DFT results

Task: estimate the PBE result for a (100) slab of ZrLiSiAs in P4/nmm (5.4 Å film).
Answer: density of electronic states g(E) within roughly 0.2 eV on either side of the Fermi level 0.539 states/eV per atom

Task: estimate the LDA result for a two-dimensional crystal of HfTaSe2Te2 in Pm (1 layer) (remark: doubtful).
Answer: density of electronic states g(E) within roughly 0.2 eV on either side of the Fermi level 0.509 states/eV per atom

Q: What does PBE+D3(BJ) give for a (111) slab of gold (Au) in Fm-3m (14.5 Å film)?
A: The density of electronic states g(E) within roughly 0.2 eV on either side of the Fermi level is 0.300 states/eV per atom.

Task: estimate the PBE+D3(BJ) result for a two-dimensional crystal of Ta2PdS6 in C2/m (2 layers).
Answer: density of electronic states g(E) within roughly 0.2 eV on either side of the Fermi level 0.146 states/eV per atom

Q: What does r²SCAN give for rock-salt lutetium monobismuthide in Fm-3m?
A: The density of electronic states g(E) within roughly 0.2 eV on either side of the Fermi level is 0.112 states/eV per atom.

Q: What does PBE give for MgAl7 in R-3m?
A: The density of electronic states g(E) within roughly 0.2 eV on either side of the Fermi level is 0.372 states/eV per atom.

Q: What does PBEsol give for the (0001) surface of In in R-3m (5.7 Å film) (remark: doubtful: the k-mesh, or the interpolation on it, may be too coarse)?
A: The density of electronic states g(E) within roughly 0.2 eV on either side of the Fermi level is 0.723 states/eV per atom.

Task: estimate the r²SCAN result for a (110) slab of Sc2Ta2GaAs in F222 (6.8 Å film).
Answer: density of electronic states g(E) within roughly 0.2 eV on either side of the Fermi level 0.649 states/eV per atom

Task: estimate the PBEsol result for a thin (100)-oriented layer of Zr4PtZn (about 11 Å thick ({001} on the underlying tetragonal axes), with Ta for the outermost Zr).
Answer: density of electronic states g(E) within roughly 0.2 eV on either side of the Fermi level 1.228 states/eV per atom

Q: What does r²SCAN give for LaRh2As2 in P4/nmm?
A: The density of electronic states g(E) within roughly 0.2 eV on either side of the Fermi level is 0.658 states/eV per atom.

Task: estimate the LDA result for a two-dimensional crystal of HfTiS2Se2 in P2/m (2 layers).
Answer: density of electronic states g(E) within roughly 0.2 eV on either side of the Fermi level 0.136 states/eV per atom

Task: estimate the PBE result for a (100) slab of ScTaRu2Si2 in Pmn21 (6.0 Å film).
Answer: density of electronic states g(E) within roughly 0.2 eV on either side of the Fermi level 0.698 states/eV per atom